First-principles data

HSbS2 [No. 12], (010) in-plane biaxial strain of +1.6% by BEEF-vdW → calculated smallest direct gap 1.605 eV